dissociation of adsorbed CH3CH(CH3)OH into adsorbed CH3CH(CH2)OH and H on the Ru(0001) surface precovered with 1.9 MeCp ligands per nm², periodic surface cell of 1.59 square nanometres by rev-vdW-DF2 (remark: this method missed its lab check on clean surfaces' barriers) → reaction barrier measured from the adsorbed reactant 0.77 eV
Si dangling bond back-bonded to three C atoms near the Al2O3/4H-SiC(0001) interface, 0.8 Å into the 4H-SiC from interface 1, the Si face, (0001), of 4H-SiC against Al2O3, total charge 0, reaction: Si• + HCl → Si-Cl + H by r²SCAN+rVV10 (remark: one path at one site in one model; not checked against measurements) → reaction energy at infinite separation of reactants and products -0.09 eV
reaction SiClN(C(CH3)(NCH3))(CH3)* → Me-amd* + SiCl* on Sc/Si-terminated ScSi(010) (axes c < a < b), Me-amd: N,N'-dimethylacetamidinate by harmonic transition-state theory on rev-vdW-DF2 (remark: this method missed its lab check on barriers; a bond is so stretched that an adsorbate may be little more than its pieces; the barrier may be far too high, as the path may not begin at the reactant's lowest pose) → log₁₀(k_−1/s⁻¹), reverse step, per site with θ = 1 for each reacting adsorbate, T = 300 °C -2.5
bare (111) slab of bixbyite-phase Y2O3, surface Y atom (bonded to 5 O, and to Br of the adsorbate; 0.9 Å below the adsorbate-free surface's top heavy atom; one of 3 alike) beside reacted HBr (split into Br (on Y) and H (on O)), adsorbed at an areal density of 0.52/nm² by r²SCAN ΔSCF on r²SCAN+rVV10 geometries (remark: its lab check passed, but had no case like this; its calibration, in a metal, may not carry over; other products may be lower; less sure for a transition metal in a compound) → Y 3d5/2 core-level binding energy (CLBE, from the surface's pre-adsorption vacuum level, aligned to one measured peak) 161.04 eV
B diffusion along the Σ5 (001) twist grain boundary in fcc Rh by r2SCAN meta-GGA (remark: this method missed its lab check) → energy penalty for substitutional occupancy by B relative to its most stable state there 1.15 eV
Si3Ge (P-4m2) with In on 3.12% of the Ge sites (3.8×10²⁰ cm⁻³), ordered alloy, periodic array of neutral dopants, at the undoped r2SCAN lattice, no spin-orbit coupling by LAK on r²SCAN geometries (remark: the same calculation in HSE06 missed its lab check) → c-axis optical mass m*_opt (undoped host, rigid bands, same hole concentration) 0.338 m_e, m_opt,⊥c of the pristine host under rigid-band hole doping to the same carrier concentration 0.341 m_e
adsorbate-free monoclinic ZrO2(-111) surface, ordered monolayer of the phosphonic acid C7H9O3P (R-PO(OH)2 → RPO3H* + H*, R = benzyl, H* on a surface anion), coverage 2.25 molecules nm⁻², 1 per surface cell by rev-vdW-DF2 (remark: not checked against measurements; protons moved, so the layer isn't quite the equation's product) → ΔE_rxn per molecule (vs uncoated surface + gas, negative if favourable) -3.83 eV, grafting energy per unit area from the vapour onto the ungrafted surface (negative = favourable) -8.6 eV/nm²
α-phase AlF3(11-20), ligand transfer F* + SiCl2(CH3)2 → Cl* + SiFCl(CH3)2, which hands Cl to a top Al atom (originally bonded to 5 F), in-plane supercell area: 1.39 nm2 by r²SCAN+rVV10 → Cl-Al separation at the saddle point (bond formed in the reaction) 2.22 angstrom, Si-F separation at the saddle point (bond formed in the reaction) 1.81 angstrom, Si-Cl separation at the saddle point (bond broken in the reaction) 2.56 angstrom, F-Al separation at the saddle point (bond broken in the reaction) 1.85 angstrom, lower-bound estimate of the imaginary harmonic frequency at the transition state 103 1/cm